{"compound": "Ba2Mg2As2O", "space_group": "C2/m", "method": "r2SCAN", "As a-axis RMS displacement at 298 K [Å]": 0.097, "rms displacement of As along the b axis at 298 K [Å]": 0.087, "rms displacement of As along c at 298 K [Å]": 0.092, "O a-axis RMS displacement at 298 K [Å]": 0.080, "rms displacement of O along the b axis at 298 K [Å]": 0.144, "rms displacement of O along c at 298 K [Å]": 0.137}
{"compound": "CaSc2Te4", "space_group": "P2/m", "method": "r2SCAN+rVV10", "Ca a-axis RMS displacement at 298 K [Å]": 0.118, "rms displacement of Ca along the b axis at 298 K [Å]": 0.105, "rms displacement of Ca along c at 298 K [Å]": 0.103, "Sc a-axis RMS displacement at 298 K [Å]": 0.101, "rms displacement of Sc along the b axis at 298 K [Å]": 0.099, "rms displacement of Sc along c at 298 K [Å]": 0.109}
{"compound": "strontium iridium germanide SrIrGe3", "space_group": "I4mm, tetragonal", "method": "r2SCAN", "rms displacement of Sr along c at 298 K [Å]": 0.088, "r.m.s. amplitude of thermal vibration of Sr transverse to the c-axis at T = 298 K [Å]": 0.092, "rms displacement of Ir along c at 298 K [Å]": 0.070, "r.m.s. amplitude of thermal vibration of Ir transverse to the c-axis at T = 298 K [Å]": 0.071, "rms displacement of Ge along c at 298 K [Å]": 0.083, "r.m.s. amplitude of thermal vibration of Ge transverse to the c-axis at T = 298 K [Å]": 0.092}
{"compound": "Ba3La2C5O15F2", "space_group": "C2/m, monoclinic", "method": "r2SCAN", "C a-axis RMS displacement at 298 K [Å]": 0.087, "rms displacement of C along the b axis at 298 K [Å]": 0.083, "rms displacement of C along c at 298 K [Å]": 0.092, "O a-axis RMS displacement at 298 K [Å]": 0.106, "rms displacement of O along the b axis at 298 K [Å]": 0.102, "rms displacement of O along c at 298 K [Å]": 0.124}
{"compound": "barium manganese niobium oxide Ba2MnNbO6", "space_group": "C2/c, monoclinic", "method": "r2SCAN+U", "Ba a-axis RMS displacement at 298 K [Å]": 0.073, "rms displacement of Ba along the b axis at 298 K [Å]": 0.075, "rms displacement of Ba along c at 298 K [Å]": 0.074, "Mn a-axis RMS displacement at 298 K [Å]": 0.058, "rms displacement of Mn along the b axis at 298 K [Å]": 0.064, "rms displacement of Mn along c at 298 K [Å]": 0.058}
{"compound": "forsterite (magnesium orthosilicate)", "method": "r2SCAN", "Mg a-axis RMS displacement at 298 K [Å]": 0.074, "rms displacement of Mg along the b axis at 298 K [Å]": 0.070, "rms displacement of Mg along c at 298 K [Å]": 0.070, "Si a-axis RMS displacement at 298 K [Å]": 0.062, "rms displacement of Si along the b axis at 298 K [Å]": 0.061, "rms displacement of Si along c at 298 K [Å]": 0.052}
{"compound": "hafnium gallium antimonide Hf5GaSb3", "space_group": "P6_3/mcm, hexagonal", "method": "r2SCAN", "rms displacement of Hf along c at 298 K [Å]": 0.067, "r.m.s. amplitude of thermal vibration of Hf transverse to the c-axis at T = 298 K [Å]": 0.071, "rms displacement of Ga along c at 298 K [Å]": 0.077, "r.m.s. amplitude of thermal vibration of Ga transverse to the c-axis at T = 298 K [Å]": 0.068, "rms displacement of Sb along c at 298 K [Å]": 0.071, "r.m.s. amplitude of thermal vibration of Sb transverse to the c-axis at T = 298 K [Å]": 0.068}
{"compound": "silver palladium ruthenium fluoride Ag2PdRuF8", "space_group": "P-1, triclinic", "method": "r2SCAN", "Ru a-axis RMS displacement at 298 K [Å]": 0.119, "rms displacement of Ru along the b axis at 298 K [Å]": 0.121, "rms displacement of Ru along c at 298 K [Å]": 0.101, "F a-axis RMS displacement at 298 K [Å]": 0.188, "rms displacement of F along the b axis at 298 K [Å]": 0.190, "rms displacement of F along c at 298 K [Å]": 0.152}
{"compound": "potassium yttrium pentafluoride", "space_group": "Pnma, orthorhombic", "method": "r2SCAN", "K a-axis RMS displacement at 298 K [Å]": 0.120, "rms displacement of K along the b axis at 298 K [Å]": 0.122, "rms displacement of K along c at 298 K [Å]": 0.130, "Y a-axis RMS displacement at 298 K [Å]": 0.098, "rms displacement of Y along the b axis at 298 K [Å]": 0.077, "rms displacement of Y along c at 298 K [Å]": 0.093}
{"compound": "bismuth zinc indium sulfide BiZnInS4", "space_group": "Imma, orthorhombic", "method": "r2SCAN", "In a-axis RMS displacement at 298 K [Å]": 0.126, "rms displacement of In along the b axis at 298 K [Å]": 0.101, "rms displacement of In along c at 298 K [Å]": 0.111, "S a-axis RMS displacement at 298 K [Å]": 0.104, "rms displacement of S along the b axis at 298 K [Å]": 0.098, "rms displacement of S along c at 298 K [Å]": 0.100}
{"compound": "BaMn2V2O8", "space_group": "I41/acd", "method": "r2SCAN+U", "rms displacement of O along c at 298 K [Å]": 0.098, "r.m.s. amplitude of thermal vibration of O transverse to the c-axis at T = 298 K [Å]": 0.098}
{"compound": "ordered RuSb1.5P0.5", "space_group": "Pm, monoclinic", "method": "r2SCAN", "P a-axis RMS displacement at 298 K [Å]": 0.066, "rms displacement of P along the b axis at 298 K [Å]": 0.069, "rms displacement of P along c at 298 K [Å]": 0.068}
{"compound": "lithium cerium magnesium selenide Li2CeMgSe4", "space_group": "P2/m, monoclinic", "method": "r2SCAN", "Li a-axis RMS displacement at 298 K [Å]": 0.173, "rms displacement of Li along the b axis at 298 K [Å]": 0.225, "rms displacement of Li along c at 298 K [Å]": 0.189, "Ce a-axis RMS displacement at 298 K [Å]": 0.104, "rms displacement of Ce along the b axis at 298 K [Å]": 0.082, "rms displacement of Ce along c at 298 K [Å]": 0.095}
{"compound": "silver cobalt fluoride AgCoF3", "space_group": "R-3c, rhombohedral", "method": "r2SCAN+U", "rms displacement of Ag along c at 298 K [Å]": 0.161, "r.m.s. amplitude of thermal vibration of Ag transverse to the c-axis at T = 298 K [Å]": 0.124, "rms displacement of Co along c at 298 K [Å]": 0.096, "r.m.s. amplitude of thermal vibration of Co transverse to the c-axis at T = 298 K [Å]": 0.085, "rms displacement of F along c at 298 K [Å]": 0.164, "r.m.s. amplitude of thermal vibration of F transverse to the c-axis at T = 298 K [Å]": 0.133}
{"compound": "barium strontium calcium telluride Ba3SrCa2Te6", "space_group": "C2/m, monoclinic", "method": "r2SCAN+rVV10", "Ca a-axis RMS displacement at 298 K [Å]": 0.115, "rms displacement of Ca along the b axis at 298 K [Å]": 0.118, "rms displacement of Ca along c at 298 K [Å]": 0.115, "Te a-axis RMS displacement at 298 K [Å]": 0.108, "rms displacement of Te along the b axis at 298 K [Å]": 0.108, "rms displacement of Te along c at 298 K [Å]": 0.107}
{"compound": "yttrium silver indium oxide YAg2InO4", "space_group": "P-3m1, trigonal", "method": "r2SCAN", "rms displacement of O along c at 298 K [Å]": 0.082, "r.m.s. amplitude of thermal vibration of O transverse to the c-axis at T = 298 K [Å]": 0.090}